the reaction ring-C5* → CCCCC* on Ru(0001), ring-C5: a ring of bare carbon atoms | harmonic transition-state theory on r2SCAN+rVV10//rev-vdW-DF2 (remark: the same calculation in rev-vdW-DF2 missed its lab check on barriers) | log10 k_fwd (s⁻¹) at 200 °C 9.6 | log10 k_fwd (s⁻¹) at 300 °C 10.2 | log10 k_fwd (s⁻¹) at 400 °C 10.7 | base-10 logarithm of the reverse reaction rate constant in s⁻¹ at 300 °C -5.2
the reaction CH2CHC(O)CCHC* → CHCHC(O)CCHC* + H* on Mo(110) | harmonic transition-state theory on RPBE//rev-vdW-DF2 | log10 k_fwd (s⁻¹) at 200 °C 8.1 | log10 k_fwd (s⁻¹) at 300 °C 9.0 | log10 k_fwd (s⁻¹) at 400 °C 9.6 | log10 of the backward rate constant in site⁻¹ s⁻¹ at 300 °C and unit coverages 4.1
bond scission of adsorbed CF3 that gives CF2* and F* on rhodium (111) | harmonic transition-state theory on optB88-vdW//rev-vdW-DF2 (remark: the same calculation in rev-vdW-DF2 missed its lab check on barriers) | log10 k_fwd (s⁻¹) at 200 °C 9.3 | log10 k_fwd (s⁻¹) at 300 °C 9.9 | log10 k_fwd (s⁻¹) at 400 °C 10.4 | log10 of the backward rate constant in site⁻¹ s⁻¹ at 300 °C and unit coverages 8.8